First-principles data

Q: What does HSE06 hybrid DFT give for the (010) surface plane of CuGe2As3 (Cc, No. 9) (11.9 Å thick film) (remark: doubtful: so small a gap may close between the k-points)?
A: The calculated E_gap is 0.1 eV.

Task: estimate the MACE-MPA-0 (machine-learned potential) result for the (100) surface plane of PbSn4Se5 (C2/m, No. 12) (12.2 Å thick film) (remark: doubtful: the cells may differ in a second way, such as a distortion that only some of them made, so their differences needn't come from the stated change).
Answer: surface energy per unit area 0.2 J/m2

Q: What does HSE06 hybrid DFT give for lead incorporated on the indium sublattice (site 2 of 2) in Gd3InO6 (R-3, No. 148) (substituted fraction x = 1/4)?
A: The calculated largest energy gap near the Fermi level is 2.416 eV, the calculated E_LUMO − E_HOMO is 1.128 eV, the M_tot per cell is 83 μ_B and the largest local spin magnetic moment μ_spin is 6.845 μ_B.

Task: estimate the r2SCAN meta-GGA result for Rb2VMnF6 (Fm-3m, No. 225).
Answer: a-axis lattice constant 8.401 angstrom